Simulation summary

## CuSn₂ (111) in Fm3̄m, 11.1 Å film
r2SCAN meta-GGA results
workfunction: 4.23 eV

## MgScCu₂ (110) in Fm3̄m, 6.7 Å film
r2SCAN meta-GGA results
workfunction: 3.67 eV

## half-Heusler ZrIrAs (110), 8.6 Å film
r2SCAN meta-GGA results
workfunction: 3.89 eV

## ordered Sc₀.₂₅In₀.₅Al₀.₂₅N (112̄0) in R3m, 7.9 Å film
r2SCAN meta-GGA results
workfunction: 4.41 eV